Computed values

transition-state theory on r2SCAN+rVV10 (no better than guessing on published processes) predicts that the initial uptake of tetrakis(dimethylamido)hafnium after the inhibitor aniline (100 Pa; a full layer wherever it stays) on clean W(110) surface versus an a-InGaZnO4 surface with 6.9 OH groups per nm² (precursor at 10 Pa) (remark: this method missed its lab check on sticking probabilities; first steps on ideal surfaces, not a film's selectivity; one patch of a glass that a learned potential made; the slab has a lower form; this approach missed its lab check on selectivity; uptake on InGaZnO4 is rough; uptake on W(110) is rough) has a log10 of the uptake rate on W(110) over that on InGaZnO4 (150 °C) of 33.5 and a log10 of the uptake rate on W(110) over that on InGaZnO4 (250 °C) of 26.8.